At the r2SCAN+rVV10 with HSE06 band edges level, a fcc Cu (110)/monoclinic ZrS3 (001) Schottky contact (remark: this method failed a lab check: a barrier's change between two metals on one substrate) shows an n-type barrier height of 0.529 eV and a p-type barrier height of 1.44 eV.
At the r2SCAN+rVV10 with HSE06 band edges level, a δ-NbN (100)/tetragonal Ag2BaGeS4 (001) Schottky contact (remark: this method failed a lab check: a barrier's change between two metals on one substrate) shows an n-type barrier height of 0.0122 eV and a p-type barrier height of 1.61 eV.
According to r2SCAN+rVV10 with HSE06 band edges, a hexagonal ScB2 (0001)/hexagonal CdSe (10-10) Schottky contact (remark: this method failed a lab check: a barrier's change between two metals on one substrate) has an n-type barrier height of -0.371 eV and a p-type barrier height of 1.83 eV.
At the r2SCAN+rVV10 with HSE06 band edges level, a hexagonal Mg (10-11)/cubic Sc4C3 (110) Schottky contact (remark: this method failed a lab check: a barrier's change between two metals on one substrate) shows an n-type barrier height of 0.486 eV and a p-type barrier height of 0.483 eV.
At the r2SCAN+rVV10 with HSE06 band edges level, P63/mmc La(0001) on Fm-3m SrO(100) (remark: this method failed a lab check: a barrier's change between two metals on one substrate) shows an n-type barrier height of 0.349 eV and a p-type barrier height of 4.43 eV.
At the r2SCAN+rVV10 with HSE06 band edges level, a bcc W (110)/orthorhombic SrBi2Ta2O9 (100) Schottky contact (remark: this method failed a lab check: a barrier's change between two metals on one substrate) shows an n-type barrier height of 0.975 eV and a p-type barrier height of 2.76 eV.
According to r2SCAN+rVV10 with HSE06 band edges, the Nb (110)/TiO2-terminated BaTiO3 (001) interface has an n-type barrier height of 0.0845 eV.
At the r2SCAN+rVV10 with HSE06 band edges level, Fm-3m NbN(100) on P4/nmm NdOCl(001) (remark: this method failed a lab check: a barrier's change between two metals on one substrate; 4f levels left out) shows an n-type barrier height of 0.883 eV and a p-type barrier height of 5.06 eV.